Calculated properties

At the r2SCAN+rVV10//rev-vdW-DF2 level, CH3CCH2(ads) → CH3(ads) + CH2C(ads) on mixed-terminated (N/Ti) TiN(100) (remark: not checked against measurements) shows a reaction energy with each species adsorbed separately of 0.72 eV.
According to r2SCAN+rVV10//rev-vdW-DF2, CH3CH(C)NCHCNC(CH2)CH2(ads) → CH3CH(C)NCHCNC(CH)CH2(ads) + H(ads) on the Ni(111) surface (remark: not checked against measurements) has a reaction energy with each species adsorbed separately of 0.61 eV.
At the rev-vdW-DF2 level, Si3H8* + Br* → SiH3SiH2SiH2* + HBr* on the Si-terminated C49-TiSi2(021) surface (lattice parameters a < c < b) (remark: not checked against measurements; an adsorbate has partly split) shows a reaction energy with each species adsorbed separately of 1.00 eV.
According to RPBE//rev-vdW-DF2, the reaction AlH(CH3)2Br* → AlH(CH3)Br* + CH3* on Al-terminated γ-TiAl(110) (remark: this method puts whole depositions too far uphill; a bond is so stretched that an adsorbate may be little more than its pieces) has a reaction energy with each species adsorbed separately of -0.28 eV.
At the optB88-vdW//rev-vdW-DF2 level, the reaction Mo((CH3)3CN)2(N(CH3)2)2* → Mo((CH3)3CN)(N(CH3)2)2* + (CH3)3CN* on Si-terminated Mo3Si(110) (remark: this method puts whole depositions too far uphill) shows a reaction energy with each species adsorbed separately of -0.71 eV.
At the r2SCAN+rVV10//rev-vdW-DF2 level, MoBr2(ads) → MoBr(ads) + Br(ads) on the Mo(110) surface (remark: this method puts whole depositions too far uphill) shows a reaction energy with each species adsorbed separately of -0.15 eV.
According to r2SCAN+rVV10//rev-vdW-DF2, MoO(OH)* → MoO2* + H* on the Mo/Si-terminated (110) surface of tetragonal MoSi2 (remark: this method puts whole depositions too far uphill) has a reaction energy with each species adsorbed separately of -0.02 eV.
At the optB88-vdW//rev-vdW-DF2 level, the decomposition of chemisorbed or physisorbed AlH3Br to surface-bound AlH2Br and H on Al/Sc-terminated Al3Sc(111) (remark: this method puts whole depositions too far uphill) shows a reaction energy with each species adsorbed separately of -0.41 eV.
At the r2SCAN+rVV10 level, the reaction SiH4 → SiH3* + H* (opening one of the surface's Si-O bonds) on dried non-crystalline SiO2 featuring exposed, strained Si sites and free OH groups at an areal density of 1.4 nm⁻² (1.45 nm² surface unit cell) (remark: not checked against measurements; one patch of a glass that a learned potential made; the slab has a lower form) shows a reaction energy from the separated reactants to the adsorbed products of -1.49 eV.
According to RPBE//rev-vdW-DF2, the reaction Mo((CH3)3CN)N* → MoN* + (CH3)3CN* on Mo/N-terminated β-Mo2N(001) (remark: this method puts whole depositions too far uphill; the program warned about an electronic state) has a reaction energy with each species adsorbed separately of 0.77 eV.
According to r2SCAN+rVV10//rev-vdW-DF2, the reaction CH3CNCH2* → CH3CNCH* + H* on Ni-terminated δ-Ni2Si(100) (axes b < a < c) (remark: not checked against measurements) has a reaction energy with each species adsorbed separately of 0.50 eV.
According to rev-vdW-DF2//r2SCAN+rVV10, the reaction N-H* + Ru(cymene)(chd) → N-Ru(cymene)(chd·H)* (Ru(cymene)(chd) = (1,3-cyclohexadiene)(p-cymene)ruthenium) at a full inhibitor layer of acetic acid (bound by AcOH + NH2* → C2H3O2* + NH3; 4.3 per nm²), less one molecule per cell, on a-Si3N4 with an areal density of 4.3 per nm² for NH2 and 4.3 per nm² for NH (1.16 nm² surface unit cell) (remark: not checked against measurements; a spectator ligand has slipped on or left its metal; its edge-sharing tetrahedra may be unusually reactive; one patch of a glass that a learned potential made; the slab has a lower form) has a reaction energy from the separated reactants to the adsorbed products of 0.51 eV.
According to rev-vdW-DF2//r2SCAN+rVV10, the reaction C6H13S* → C6H13* + S* at a full inhibitor layer of hexanethiol (bound by HexSH → C6H13S* + ½ H2; 5.7 per nm²) on clean Ru(0001) (1.57 nm² surface unit cell) (remark: r2SCAN+rVV10 missed its lab check on layers' densities and losses; the products may lie far above their lowest places) has a reaction energy before product desorption of 0.36 eV.
At the r2SCAN+rVV10//rev-vdW-DF2 level, the formation of Al(N(CH3)2)2* and Me-amd* from Al(N(CH3)2)2(Me-amd)* on an IrAl(110) slab terminated by aluminum and iridium (Me-amd: N,N'-dimethylacetamidinate) (remark: this method puts whole depositions too far uphill) shows a reaction energy with each species adsorbed separately of -0.45 eV.
According to r2SCAN+rVV10//rev-vdW-DF2, CO2(ads) → CO(ads) + O(ads) on the W(110) surface (remark: not checked against measurements) has a reaction energy with each species adsorbed separately of -1.70 eV.
At the RPBE//rev-vdW-DF2 level, the reaction Si3H8* → SiH3SiHSiH3* + H* on Si-terminated NbSi2(10-12) (remark: not checked against measurements) shows a reaction energy with each species adsorbed separately of -0.91 eV.
At the optB88-vdW//rev-vdW-DF2 level, dissociation of surface-bound cyclo[CCHCHCHCH] into cyclo[CCCHCHCH]* and H* on TaSi2(10-12) terminated by Si (remark: not checked against measurements; the surface itself rearranges) shows a reaction energy with each species adsorbed separately of -0.18 eV.
According to r2SCAN+rVV10, the reaction H2O(g) → OH* + H* (dissociative adsorption; OH goes to the Ga atom and H to the N atom) at two top atoms that surface each other across a trough (bare Ga and bare N) on bare GaN(10-10) (surface cell area 1.32 nm²) (remark: not checked against measurements) has an energy of reaction, from isolated reactants to product of -2.14 eV.
At the optB88-vdW//r2SCAN+rVV10 level, the reaction [C4H9S]* + MoCl5 → Cl* + [C4H9S]MoCl4 at a full inhibitor layer of butanethiol (bound by BuSH + OH* → C4H9S* + H2O; 2.7 per nm²), less one molecule per cell, on a-TiO2 with an OH site density of 4.1 sites/nm² (1.46 nm² surface unit cell) (remark: not checked against measurements; in the adsorbed product the ligand only bridges to the surface; one patch of a glass that a learned potential made) shows a reaction energy from the separated reactants to the adsorbed products of -1.38 eV.
According to optB88-vdW//rev-vdW-DF2, the elementary step SiFCH3* → SiCH3* + F* on the Si-terminated (011) surface of PtSi (axes b < a < c) (remark: not checked against measurements) has a reaction energy with each species adsorbed separately of -0.44 eV.
According to r2SCAN+rVV10//rev-vdW-DF2, cleavage of chlorine from surface-bound SiHCl, with SiH and Cl both staying adsorbed, on CoSi2(111) terminated by silicon (remark: not checked against measurements) has a reaction energy with each species adsorbed separately of -0.20 eV.
At the rev-vdW-DF2 level, cyclo[C(CH2CH3)(SiI2)CHCHCHCH]* → EtCp* + SiI2* on Ni/Si-terminated NiSi(111) (remark: not checked against measurements; the surface itself rearranges; a bond is so stretched that an adsorbate may be little more than its pieces) shows a reaction energy with each species adsorbed separately of -0.64 eV.
According to rev-vdW-DF2//r2SCAN+rVV10, the etch step *Cu + *F → CuF(g) (the Cu is an adatom, and takes F from the terrace) on Cu(100) with 1.0 F/nm² on the terrace (surface unit cell of 1.01 nm²) (remark: not checked against measurements) has a ΔE to the separated products of 2.74 eV, an E_rxn to the adsorbed product state of 0.06 eV and a product desorption energy of 2.68 eV.
At the r2SCAN+rVV10 level, the reaction Si-O + NH3 → Si-NH2 + H-O of one molecule with one Si-O bond in Si32P4O74 supercell representing PSG with Si/P = 8 (one site selected for low TS energy, d(Si–O) = 1.65 Å, ∠Si–O–P = 153°, attacked Si with 4 O neighbors, leaving O with 1 P and 1 Si) (remark: this method missed its lab check on reaction energies; the glass is a bond-switching model) shows a reaction energy ΔE referenced to the isolated molecule and the bare glass, negative if favorable of 0.33 eV.
According to rev-vdW-DF2, cleavage of iodine from surface-bound AlI2, with AlI and I both staying adsorbed, on Al3Ti(110) terminated by aluminum (remark: this method puts whole depositions too far uphill) has a reaction energy with each species adsorbed separately of 0.30 eV.
According to rev-vdW-DF2 on r2SCAN+rVV10 geometries, the reaction Si-O + H2O → Si-OH + H-O of one molecule with one Si-O bond in organosilicate glass (SiCOH) with one methyl group to each Si (modelled as Si22C22O33H66) (at one 1.62 Å bond picked for a low transition state, with the attacked Si bonded to 3 O and 1 C, and the leaving O to 2 Si at an angle of 152° to the bond) (remark: the same calculation in r2SCAN+rVV10 missed its lab check on reaction energies; the glass is a bond-switching model) has a reaction energy ΔE referenced to the isolated molecule and the bare glass, negative if favorable of 0.04 eV.
At the rev-vdW-DF2 level, Ta(NH)I4* isomerization to Ta(HI)NI3* on ε-TaN(10-11) (N termination) (remark: this method puts whole depositions too far uphill) shows a reaction energy with each species adsorbed separately of 2.20 eV.
At the optB88-vdW//rev-vdW-DF2 level, CHCHCHC* → CHCHC* + CH* on Rh(111) (remark: not checked against measurements) shows a reaction energy with each species adsorbed separately of 0.00 eV.
At the optB88-vdW//rev-vdW-DF2 level, the reaction ring-C6* → chain-C6* on Co/Si-terminated CoSi(100) (chain-C6: a chain of bare carbon atoms, ring-C6: a ring of bare carbon atoms) (remark: not checked against measurements; the surface itself rearranges) shows a reaction energy with each species adsorbed separately of -1.19 eV.
According to ωB97M-V//r2SCAN+rVV10, the etch step *Zr + *OH + HF(g) → *Zr-F + H2O(g) (HF turning OH into H2O; once the site has reacted with 1 HF) on m-ZrO2(-111), clean surface (surface unit cell of 1.33 nm²) (remark: not checked against measurements) has an overall reaction energy, separated reactants to separated products of -0.43 eV, an energy of the adsorbed product state with respect to the separated reactants of -1.12 eV and a product desorption energy of 0.69 eV.
According to optB88-vdW//rev-vdW-DF2, the reaction Al(CH3CH(CH2)CH3)I* → Al(CH3CH(CH2)CH3)* + I* on Al-terminated θ-CuAl2(001) (remark: this method puts whole depositions too far uphill) has a reaction energy with each species adsorbed separately of 0.33 eV.
According to optB88-vdW//rev-vdW-DF2, the elementary step Co(PF2)* → Co* + PF2* on the Al/Co-terminated CoAl(110) slab (remark: this method puts whole depositions too far uphill; the program warned about an electronic state) has a reaction energy with each species adsorbed separately of -0.57 eV.